Simulation summary

DFT-PBEsol predicts that a (010) slab of MoAg [P21/m] (film thickness 12.3 Å) has an E_surf of 2.06 J/m2.
DFT-PBEsol gives the (001) surface of C49 TiSi2 [Cmcm] (8.8 Å film) (remark: doubtful: it includes the strain energy of another functional's geometry) an E_surf of 1.84 J/m2.
DFT-PBE predicts that a (010) slab of ZnTiMoO6 [Cm] (film thickness 5.5 Å) (remark: doubtful: it includes the strain energy of another functional's geometry) has an E_surf of 0.48 J/m2.
revPBE+D3(BJ) predicts that a (010) slab of Sr2CN2Cl2 [C2/m] (film thickness 8.5 Å) (remark: doubtful: it includes the strain energy of another functional's geometry) has an E_surf of 0.59 J/m2.
DFT-PBE gives a (11-20) slab of GaAlO3 [R3c] (film thickness 7.3 Å) (remark: doubtful: it includes the strain energy of another functional's geometry) an E_surf of 1.56 J/m2.
DFT-PBEsol gives the (11-20) surface of TaWN2 [P3m1] (4.5 Å film) an E_surf of 1.59 J/m2.
DFT (LDA) gives a (001) slab of NaHg [Cmcm] (film thickness 5.4 Å) (remark: doubtful: it includes the strain energy of another functional's geometry) an E_surf of 0.35 J/m2.
DFT-PBEsol predicts that a (010) slab of Ga4PAsSb2 [Cm] (film thickness 10.3 Å) has an E_surf of 0.59 J/m2.
PET-OMat-S (machine-learned potential) gives the (010) surface of TiPdSi2 [P21/m] (3.5 Å film) an E_surf of 1.27 J/m2.
DFT-PBE predicts that a (001) slab of Al2SiO5 [Cmcm] (film thickness 9.1 Å) (remark: doubtful: it includes the strain energy of another functional's geometry) has an E_surf of 1.21 J/m2.
Vashishta (force field) predicts that a (001) slab of α-cristobalite silica (film thickness 7.1 Å) has an E_surf of 0.32 J/m2. When SiO2 (amorphous) is measured, the mean surface energy is 0.259 J/m² (296 K, heat of solution).
PW91 predicts that a (001) slab of CoPd [Fd-3m] (film thickness 7.5 Å) (remark: doubtful: it includes the strain energy of another functional's geometry) has an E_surf of 1.81 J/m2.
DFT-r2SCAN predicts that the (100) surface of Cu3Al [Pmmn] (8.5 Å film) (remark: doubtful: it includes the strain energy of another functional's geometry) has an E_surf of 1.53 J/m2.
PET-OMat-S (machine-learned potential) predicts that a (001) slab of Na2LiNi3O6 [P-1] (film thickness 6.2 Å) has an E_surf of 0.52 J/m2.
DFT-r2SCAN gives a (110) slab of cubic magnesium stannide (film thickness 7.1 Å) (remark: doubtful: it includes the strain energy of another functional's geometry) an E_surf of 0.73 J/m2.
DFT-PBE predicts that a (110) slab of HfTiSi2 [P21/m] (film thickness 12.0 Å) has an E_surf of 2.08 J/m2.
PET-OMat-S+D3(BJ) (machine-learned potential) gives a (11-20) slab of TlAlPAs [P3m1] (film thickness 6.2 Å) an E_surf of 0.62 J/m2.
DFT (LDA) gives the (11-20) surface of YNaOS [P3m1] (6.4 Å film) (remark: doubtful: it includes the strain energy of another functional's geometry) an E_surf of 0.52 J/m2.
PET-OMat-S (machine-learned potential) predicts that a (11-20) slab of MnTe (manganese telluride) [P63/mmc] (film thickness 6.2 Å) (remark: not the ground state) has an E_surf of 0.48 J/m2.
PET-OMat-S (machine-learned potential) gives a (100) slab of LaCuAl3 [I4mm] (film thickness 6.5 Å) an E_surf of 1.19 J/m2.
DFT-PBEsol gives a (110) slab of Heusler VCo2Sn (film thickness 8.4 Å) an E_surf of 1.61 J/m2.
DFT-PBE gives the (010) surface of NbMo2 [Fmmm] (9.0 Å film) (remark: doubtful: it includes the strain energy of another functional's geometry) an E_surf of 2.58 J/m2.
EAM (force field) gives a (100) slab of TiMo [Cmmm] (film thickness 11.1 Å) an E_surf of 2.02 J/m2.
optB88-vdW predicts that the (11-20) surface of WMoC [R3m] (4.5 Å film) (remark: doubtful: it includes the strain energy of another functional's geometry) has an E_surf of 3.41 J/m2.